First-principles data

Ga2In5N3As4 (space group R3m) | PET-OMAD-S (machine-learned potential) | bulk modulus: 73 GPa
Al6Ga2Co (space group P-62m) | PBEsol | elastic constant C33: 109.6 GPa | elastic constant C44: 45.01 GPa | Poisson's ratio (Hill average): 0.274 | longitudinal speed of sound in a polycrystal: 5.976 km/s | transverse speed of sound in a polycrystal: 3.336 km/s | elastic Debye temperature: 442.9 K